{"formula": "Si(111) with a single hydrogen atom chemisorbed on each first-layer silicon atom", "case": "etch step (*Si)3Si• + BCl3(g) → (*Si)3SiCl + BCl2(g) (the dangling bond taking Cl from BCl3), 1.15 nm² cell", "xc": "HSE06-D3(BJ)//r²SCAN+rVV10 with a CCSD(T) cluster correction", "remark": "not checked against measurements", "ΣE(isolated products) − ΣE(isolated reactants) [eV]": 0.81, "reaction energy before product desorption (relative to isolated reactants) [eV]": 0.56, "desorption energy E_des of the volatile product [eV]": 0.26}
{"formula": "IGZO", "sg": "P2/m, monoclinic", "case": "Ga_i, Ga and Zn ordered in rows, charge +2, spin 1/2, about Cs symmetry, nucleus: In with 4 O at 2.07 to 2.12 Å, 2 Ga at 2.47 to 2.92 Å and 2 Zn at 2.89 Å, part of the defect and with the most spin", "xc": "DFT-HSE06", "remark": "this charge is never the stable one", "quadrupolar coupling constant C_Q of ¹¹⁵In [MHz]": -150, "EFG asymmetry parameter η": 0.18, "spin density integrated over the atom's Voronoi cell [electrons]": 0.210, "s-orbital spin population in the atom's PAW sphere [electrons]": 0.126, "p-orbital spin population in the atom's PAW sphere [electrons]": 0.060, "d-orbital spin population in the atom's PAW sphere [electrons]": 0.016}